Computed values

## Ti4PtNiAl6 in Imm2
MACE-MPA-0 (machine-learned potential) results
atomic volume: 15.2 Å³/atom

## InAlGe2O7 in C2/m, No. 12
DFT-PBEsol results
remark: doubtful
reciprocal of the direction-averaged inverse hole effective mass: 2.653 m₀

## CeGa in Cmcm, +2% biaxial strain in the (001) plane, other dimensions held
PET-OMat-S (machine-learned potential) results
strain energy E_s: 7.845 meV atom⁻¹
avg. in-plane stress (+ = tension): 2.311 GPa

## Mn2AlInN in P4/mmm, No. 123
SCAN results
remark: doubtful
formation energy per atom: -0.24 eV/atom

## AgLuS2 in R-3m, No. 166
DFT-HSE06 results
calculated minimum direct energy gap: 3.498 eV

## Al4B3P3As4 in R3m, No. 160
DFT-PBEsol results
calculated energy band gap: 0.31 eV

## KAlSiO4 in I-4, No. 82, (001) plane strained biaxially by -1.5%
HSE06+BSE results
binding energy of the lowest Q = 0 exciton: 1.109 eV
reflectance at 589 nm: 5.374 %
real refractive index (589 nm): 1.603
measured: unstrained KAlSiO4 (kaliophilite): refractive index 1.532 (at 589 nm, single tabulated index)

## Zr8Co3Cu in C222, -1% biaxial strain in the (010) plane
DFT-r2SCAN results
electronic DOS in a window of about ±0.4 eV centered on the Fermi energy: 1.144 states/eV per atom
strain energy E_s: 0.980 meV atom⁻¹
avg. in-plane stress (+ = tension): -0.824 GPa